mBEEF gives Fr2CrSe2 (Ibam) a density of states N(E) averaged over approximately EF ± 0.4 eV of 0.365 states/eV per atom, a spin polarization near the Fermi level of 100 % and a maximum local spin moment of 3.797 μB.

vdW-DF-cx gives Se substituting for S (3-fold site) in LaCr6S8 (R-3) (1 in 16) a density of states N(E) averaged over approximately EF ± 0.4 eV of 0.437 states/eV per atom.

r²SCAN gives a neutral iridium antisite on the zinc site (next to 4 Ir and 6 Zn) in SrIr4Zn8 intermetallic (C2/m, monoclinic) (26-atom supercell) a density of states N(E) averaged over approximately EF ± 0.4 eV of 0.434 states/eV per atom.

PBEsol gives ordered CaIr2Ga1.5Al0.5 (P-4m2, tetragonal) a density of states N(E) averaged over approximately EF ± 0.4 eV of 0.425 states/eV per atom.

HISS gives Ti3Zn3N (titanium zinc nitride) (Fd-3m, cubic) a density of states N(E) averaged over approximately EF ± 0.4 eV of 0.473 states/eV per atom.

HSE06 gives Pt substituting for Ni (6-fold site) in Sr2CaNi7B2 (C2/m) (1 in 21) a density of states N(E) averaged over approximately EF ± 0.4 eV of 0.229 states/eV per atom.

HSE06 gives a neutral N interstitial in Mg14AgIn (P4/mmm) (32-atom cell) a density of states N(E) averaged over approximately EF ± 0.4 eV of 0.352 states/eV per atom.

r²SCAN gives a gallium-for-aluminum substitution (site 2 of 3) in TaIr4Al5 intermetallic (P4/mmm, tetragonal) (substitution level 1/20) a density of states N(E) averaged over approximately EF ± 0.4 eV of 0.242 states/eV per atom.